First-principles data

| Crystal | Case | Theory | Lowest harmonic vibrational frequency [cm⁻¹] |
|---|---|---|---|
| gaseous Ba(C11H21N2)2 (C11H21N2 has SMILES CC(=CC(C)=NC(C)C)[N-]C(C)C) | from the crystalline phase in C2/c with Z_prim = 2, hypothetical structure borrowing the Sr analogue's packing | rev-vdW-DF2 | 11 |